Calculated properties

Li5SbO5 (C2/c) / DFT-r2SCAN / enthalpy of formation: -1.98 eV atom⁻¹
GaNaP (C2/m) / DD-RSH-CAM with spin-orbit coupling / calculated smallest vertical gap relative to the band gap E_g, both from DD-RSH-CAM: 0.01 eV
Ir2CsO6 (Fd-3m) / DFT-r2SCAN / mass density: 7.85 g/cm³ / energy relative to the most stable decomposition products: -52 meV per atom / cohesive energy (E_coh): 4.59 eV atom⁻¹ / total DOS at the Fermi energy: 0.42 per eV per atom
Ca2Pt3O8 (R-3m) / r2SCAN+rVV10 / mass density: 7.75 g/cm³ / energy relative to the most stable decomposition products: 6 meV per atom / cohesive energy (E_coh): 5.05 eV atom⁻¹
Al31PdO48 (R3) / DFT-r2SCAN / mass density: 4.13 g/cm³ / energy relative to the most stable decomposition products: 20 meV per atom / cohesive energy (E_coh): 6.35 eV atom⁻¹
Pd4CaP2 (P4_2/mnm) / DFT-r2SCAN / enthalpy of formation: -0.79 eV atom⁻¹
Al2Zn3Ag4 (P-1), Ne at an interstitial site / DFT-r2SCAN (remark: with one Zn atom pushed out of its site) / excess volume of the cell with one added Ne atom over the pristine cell: 32.6 Å3
(210) InDy2Ge2 surface (P4/mbm) / DFT-r2SCAN / surface formation energy: 0.88 J/m²
Ta4NaO8 (Cm) / DFT-r2SCAN / enthalpy of formation: -2.84 eV atom⁻¹
Ta3YN6 (Ia-3) / DFT-PBEsol / magnetic moment: 0.00 μ_B/atom
YNiGe3 (Cmmm) / DFT-r2SCAN / enthalpy of formation: -0.61 eV atom⁻¹
Sn2Cd2Sb3As (C2), start: HSE06 / G0W0@HSE06 / smallest direct quasiparticle gap from G0W0 on top of HSE06: 0.12 eV / E_g^dir − E_g (HSE06+G0W0): 0.00 eV
Sn2Pd13 (P-1) / r2SCAN+rVV10 / shear modulus μ: 51 GPa / Young's modulus: 140 GPa
SmIrIn (P-62m) / DFT-r2SCAN / enthalpy of formation: -0.79 eV atom⁻¹
In5Se (C2/m) / DFT-r2SCAN / shear modulus μ: 13 GPa / Young's modulus: 35 GPa
Sn8Ga7Pt8Fe (F-43m) / DFT-r2SCAN / calculated band gap: 0.00 eV
MgP2 (Pna21) / r2SCAN+rVV10 / enthalpy of formation: -0.46 eV atom⁻¹
CuK2Cl5 (Pnma) / r2SCAN+rVV10 / shear modulus μ: 11 GPa / Young's modulus: 29 GPa
Pa2Pb2O7 (Cmmm) / DFT-r2SCAN / calculated lowest direct bandgap: 2.65 eV
(211) Ni4Cu3YO12 surface (Im-3) / DFT-r2SCAN / surface formation energy: 1.58 J/m²
GaInAg2S4 (I-4), neutral Ag-site vacancy / r2SCAN+rVV10 / net magnetic moment of the vacancy supercell relative to the pristine supercell: 0.00 μ_B
Mn2OsGe5 (P-4n2) / DFT-r2SCAN / average vacancy-set energy: 0.28 eV
(011) Ti2ScN2 surface (Immm) / r2SCAN+rVV10 / surface formation energy: 2.55 J/m²
Al7Cu24Ge (Imm2) / DFT-r2SCAN / magnetic moment: 0.00 μ_B/atom